Calculated properties

- AgInTeS (I2_12_12_1, #24): DFT-r2SCAN energy of mixing from AgInTe2 and AgInS2 in the I-42d structure 30.44 meV/atom